DFT results

formula	symmetry	system	theory	remark	electron affinity [eV]	measured
BF$_5$Ni	C2/c, monoclinic	(110) surface, F termination above B, F and F, from the bulk band edges	r2SCAN+U	-	5.07	-
SeTe$_3$Zn$_4$	P$\bar{4}$3m, cubic	(110) surface, Zn$_2$Te$_2$ termination above Zn$_2$TeSe, from the bulk band edges	r2SCAN+rVV10	-	3.92	-
Pr2O2Te	I4/mmm	(101) surface, ending in Pr over O, from the bulk band edges	r2SCAN meta-GGA	4f levels left out	0.89	-
ClCuHgS	Pmma, orthorhombic	(001) surface, Cl termination above Cu$_2$Hg, from the bulk band edges	r2SCAN+rVV10	-	4.64	-
F$_6$MnSnV	P$\bar{3}$1c, trigonal	(10$\bar{1}$0) surface, a half-occupied layer of Sn$_2$F$_4$ termination above MnV, from the bulk band edges	HSE06 hybrid DFT	-	1.55	-
ZnMoF5	C2/c	(001) surface, ending in half a plane of ZnF over F, from the bulk band edges	r2SCAN+U	-	4.66	-
chalcopyrite CuInS$_2$	-	(101) surface, Cu termination above S, from the bulk band edges	r2SCAN meta-GGA	-	4.89	CuInS2 (chalcopyrite, I-42d): electron affinity = 4.04 eV
Cd2SeS	P3m1	(11-20) surface, ending in Cd2SeS over Cd2SeS, from the bulk band edges	HSE06 hybrid DFT	-	4.56	-
F$_3$O$_4$PSn$_3$	R3, rhombohedral	(11$\bar{2}$0) surface, F termination above Sn, from the bulk band edges	HSE06 hybrid DFT	-	1.99	-
Ca3Al2As4	C2/c	(10-1) surface, ending in Al over CaAs, from the bulk band edges	HSE06 hybrid DFT	-	2.44	-
alpha-MnMoO4-type CrVO4	C2/m	(001) surface, ending in O (out of CrO) over V, from the bulk band edges	r2SCAN+U	-	5.47	-
DyMn$_2$O$_5$	Pbam, orthorhombic	(100) surface, 2 O termination above Dy, from the bulk band edges	r2SCAN+U	4f levels left out	3.89	-
FeO$_3$Tm	Pnma, orthorhombic	(121) surface, O termination above 2 O, O and O, from the bulk band edges	r2SCAN+U	4f levels left out	3.98	-
monoclinic Ba$_2$BiO$_6$Sb	-	(001) surface, a half-occupied layer of Bi termination above O, from the bulk band edges	HSE06 hybrid DFT	-	0.98	-
CuF$_6$MgZn	P4$_2$nm, tetragonal	(101) surface, F termination above Cu, F and F, from the bulk band edges	r2SCAN meta-GGA	-	5.46	-
Zr2N2S	P63/mmc	(0001) surface, ending in half a plane of S over Zr, from the bulk band edges	HSE06 hybrid DFT	-	5.26	-
As$_4$CdGe$_2$Mg	I$\bar{4}$, tetragonal	(001) surface, a half-occupied layer of As termination above MgGe, from the bulk band edges	HSE06 hybrid DFT	-	4.30	-
LaYS3	P21/m	(001) surface, ending in S over Y, from the bulk band edges	r2SCAN meta-GGA	-	4.17	-
CH$_5$B$_9$Br$_5$Cs	P4/nmm, tetragonal	(101) surface, H termination above H, from the bulk band edges	HSE06 hybrid DFT	-	2.34	-
black dioptase (CuO$_3$Si)	R$\bar{3}$, rhombohedral	(10$\bar{1}$1) surface, Cu termination above 2 O, from the bulk band edges	r2SCAN meta-GGA	-	4.77	-
GaNi$_2$SbTi$_2$	I$\bar{4}$2d, tetragonal	(101) surface, a half-occupied layer of Ni termination above TiSb, Ni and TiGa, from the bulk band edges	HSE06 hybrid DFT	-	3.85	-
BaGe$_2$P$_2$	P4$_2$mc, tetragonal	(100) surface, a half-occupied layer of Ba termination above Ge, from the bulk band edges	r2SCAN meta-GGA	-	1.38	-
LiB6C	Amm2	(011) surface, ending in B over 2 B and Li, from the bulk band edges	r2SCAN meta-GGA	-	4.32	-
Br$_6$K$_2$Se	P4/mnc, tetragonal	(201) surface, a half-occupied layer of Br termination above a half-occupied layer of Br, a half-occupied layer of K$_2$Br$_2$, a half-occupied layer of Br, Se, a half-occupied layer of Br and K$_2$Br$_2$, from the bulk band edges	r2SCAN+rVV10	-	4.73	-
GeMg$_2$P$_4$Sn	I$\bar{4}$, tetragonal	(101) surface, a half-occupied layer of P termination above Mg, P and Sn, from the bulk band edges	r2SCAN meta-GGA	-	3.09	-
Ruddlesden-Popper Ba2ZrO4	I4/mmm	(110) surface, ending in half a plane of O over Ba2ZrO2, from the bulk band edges	HSE06 hybrid DFT	-	1.51	-
chalcopyrite As$_2$GeZn	-	(101) surface, a half-occupied layer of As termination above Zn, As and Ge, from the bulk band edges	HSE06 hybrid DFT	-	3.79	As2GeZn (chalcopyrite, I-42d): electron affinity = 4.2 eV
BaBi6O4(PO4)4	P-1	(010) surface, ending in half a plane of O over half a plane of O, P, half a plane of O and O, from the bulk band edges	r2SCAN meta-GGA	-	4.74	-
GeHg$_2$P$_4$Si	I$\bar{4}$, tetragonal	(110) surface, P termination above HgSi, from the bulk band edges	HSE06 hybrid DFT	-	4.07	-
AlF$_9$Sc$_2$	P$\bar{3}$m1, trigonal	(01$\bar{1}$1) surface, a half-occupied layer of F termination above F and Sc$_2$AlF$_6$, from the bulk band edges	r2SCAN meta-GGA	-	3.90	-
In$_2$MnS$_6$Zr$_2$	C2/m, monoclinic	(10$\bar{1}$) surface, 3 S termination above MnIn$_2$Zr$_2$, from the bulk band edges	HSE06 hybrid DFT	-	3.65	-
Ag$_2$F$_6$Zr	P4$_2$/mnm, tetragonal	(110) surface, F termination above 2 F, from the bulk band edges	HSE06 hybrid DFT	-	3.85	-